Simulation summary

DFT-r2SCAN run on barium oxide [F-43m, #216] finished: average lattice thermal conductivity at 300 K = 13.89 W m⁻¹ K⁻¹, average κL at 300 K (isotopically pure) = 13.99 W m⁻¹ K⁻¹; vs experimental value: BaO (Fm-3m): thermal conductivity 3 W/(m K) (ceramic, 298 K)
DFT-r2SCAN run on Rb₄SSe [P4/mmm, #123] (remark: without LO-TO splitting) finished: highest-frequency Γ mode without LO–TO splitting = 159 cm^-1
vdW-DF run on Sr2Au2Zn3Si3 [C2] finished: mean density of states in a window of roughly ±0.4 eV centred on EF = 0.372 states/eV per atom
DFT-PBEsol run on Pb₆S₃SeTe₂ [C2/m, #12] finished: atomic volume = 29 Å^3/atom
DFT (LDA) run on PdIn [Pm-3m, #221], -0.8% uniaxial strain along [110] finished: lowest Γ-point phonon frequency excluding acoustic modes (imaginary reported as negative) = 145.4 cm^-1
TM run on MgLaPd2Ge2 [P-3m1] finished: mean density of states in a window of roughly ±0.2 eV centred on EF = 0.545 states/eV per atom
PET-OMat-S (machine-learned potential) run on Ti₄AsSiN₂ [P-6m2, #187] finished: atomic volume = 13 Å^3/atom
DFT (LDA) run on MgZn₃O₄ [I4/mmm, #139] finished: atomic volume = 9 Å^3/atom
TM run on K₂MgSiS₄ [I-42m, #121] finished: directionally averaged hole effective mass (harmonic mean) = 1.367 m_e
DFT-HSE06 run on Mg₂TiSe₄ [Fd-3m, #227], at 1.5 GPa finished: calculated bandgap energy = 2.2 eV
r²SCAN+SOC run on Rb₂AcYS₄ [P2/m, #10] finished: atomic volume = 30 Å^3/atom
MACE-MPA-0 (machine-learned potential) run on orthorhombic gadolinium scandate, -2% uniaxial strain along [001] finished: strain energy = 3.284 meV/atom, uniaxial stress (tension positive) = -4.050 GPa
DFT-PBEsol run on cubic magnesium peroxide, -3% biaxial strain in the (001) plane finished: strain energy = 17.35 meV/atom, mean in-plane stress σ∥ (positive = tensile) = -9.878 GPa
DFT-HSE06 run on La3YSb4 [Cmmm] finished: K0 = 58 GPa
DFT (LDA) run on Sc₆AlN₇ [Immm, #71], +1.6% biaxial strain in the (001) plane (remark: doubtful: the gap is so narrow that the bands may be crossed or inverted) finished: calculated bandgap energy = 0.0 eV
DFT (LDA) run on PtTiNb₂S₈ [P3m1, #156] finished: mean density of states in a window of roughly ±0.4 eV centred on EF = 0.383 states/eV per atom
DFT-r2SCAN run on HfMo₅Ga₂ [P-4m2, #115], on the lattice of HfCr5Ga2 finished: nearest-neighbor distance averaged over all atoms = 2.419 angstrom, mean first-shell distance ⟨R⟩ for the Mo site = 2.467 angstrom
DFT-HSE06 run on MgLa₂HfO₆ [R-3, #148] finished: calculated bandgap energy = 6.3 eV
optB88-vdW+U run on InVO2 [R-3m] finished: mean density of states in a window of roughly ±0.2 eV centred on EF = 0.095 states/eV per atom, spin polarisation of the electronic states near the Fermi level = -1.57 %, largest atomic spin magnetic moment = 1.882 μ_B
SG4 run on SrSi2-type barium disilicide, -1% biaxial strain in the (111) plane finished: calculated bandgap energy = 0.0 eV; vs experimental value: unstrained BaSi2 (phase not stated): band gap 1.3 eV (approximate value)
DFT-PBEsol run on Cu2HgGeTe2SSe [Cm], +2.4% uniaxial strain along [001] (remark: without LO-TO splitting) finished: highest-frequency Γ mode without LO–TO splitting = 294 cm^-1
HSEsol run on MgZnCd₂Te₄ [Pm, #6] finished: calculated bandgap energy = 1.9 eV
DFT-PBEsol run on LuAlB₂O₆ [R-3, #148] finished: elastic stiffness c33 = 229.6 GPa, elastic stiffness c44 = 81.70 GPa, νH = 0.285, polycrystalline longitudinal sound velocity = 7.403 km/s, vt (polycrystal) = 4.061 km/s, Debye temperature ΘD from the average sound velocity = 636.8 K
rSCAN run on Cd₄Sn₂SeTe₅ [P3m1, #156] (remark: doubtful: it includes the strain energy of another functional's geometry) finished: formation energy per atom = -0.4 eV/atom